First-principles data

With DFT (r2SCAN), we obtain for AgCuF₃ (C2/m) a nearest neighbours (Cu–F) of 1.87 Å and a nearest neighbours (Ag–F) of 2.38 Å.
Calculations on Br₆Hg₂Sn (P1̄) with r²SCAN+rVV10 yield a nearest neighbours (Hg–Br) of 2.51 Å and a nearest neighbours (Sn–Br) of 2.93 Å.
Calculations on C₂₁H₄₀N₈O₁₁ (P1) with r²SCAN+rVV10 yield a nearest neighbours (H–O) of 0.97 Å, a nearest neighbours (H–N) of 1.01 Å, a nearest neighbours (C–H) of 1.09 Å, a nearest neighbours (C–O) of 1.23 Å and a nearest neighbours (C–N) of 1.32 Å.
With DFT (r2SCAN), we obtain for GaPtTa₆ (Pm3̄) a nearest neighbours (Ta–Ta) of 2.56 Å, a nearest neighbours (Ta–Pt) of 2.88 Å and a nearest neighbours (Ta–Ga) of 2.89 Å.